Simulation summary

Calculations on Cd₅Se₈Sn₃ (R3̄m, no. 166) (+3% biaxial strain in the (0001) plane) with r²SCAN (remark: without LO-TO splitting) yield a highest zone-center phonon of 149 cm⁻¹. Calculations on BaCaMg (I4mm) (+2% biaxial strain in the (110) plane) with PBEsol yield a lowest optical phonon at the zone centre (negative if imaginary) of 84.16 cm⁻¹. Calculations on NbP2 (C2/m) with BLYP (remark: without LO-TO splitting) yield a highest zone-center phonon of 407 cm⁻¹. Calculations on TiGeSi (Cmmm) with r²SCAN+SOC yield a formation energy of -0.24 eV per atom. Calculations on Cl₃Si (R3̄, no. 148) (at 6 GPa) with HSE06+BSE yield a binding energy of the lowest direct exciton of 1.202 eV, an energy of the lowest bright exciton of 5.062 eV and a refractive index at 589 nm with excitons of 1.962. With r²SCAN, we obtain for BaRuNiGe2 (I-4m2) a volume of 20.8 Å³ per atom. Calculations on Gd3ZrO (P-4m2) with LDA (VWN) yield a density of states within about 0.4 eV of the Fermi level of 1.125 states/eV per atom and a largest spin moment on one atom of 6.962 μB. With PBEsol+DMFT, we obtain for GeMo₃Si₂ (P4/mmm, no. 123) a largest lasting moment of a d shell in the paramagnet of 0.231 μB, a largest instantaneous moment of a d shell of 1.772 μB and a mass enhancement of the quasiparticles of 1.163. With r²SCAN-L, we obtain for Sc2CdO4 (R3m) an electron effective mass of 0.50 electron masses. With PBEsol, we obtain for AgNi₂Ta (P4/mmm, no. 123) an elastic constant C13 of 152.8 GPa, an elastic constant C33 of 191.1 GPa, an elastic constant C44 of 73.35 GPa and a Poisson's ratio (Hill average) of 0.380. Calculations on AlN₂Sc (P3m1, no. 156) (-0.75% uniaxial strain along [11-20]) with PET-MAD-S 1.6 (machine-learned potential) yield a mean lattice thermal conductivity at 300 K of 64.34 W/(m K), a lattice thermal conductivity across the c axis at 300 K of 70.07 W/(m K), a lattice thermal conductivity along the c axis at 300 K of 52.86 W/(m K) and a mean lattice thermal conductivity at 300 K with a single isotope of each element of 64.37 W/(m K). With HSE06, we obtain for AgF₆K (R3̄m, no. 166) (at 3 GPa) a calculated smallest direct gap of 3.384 eV.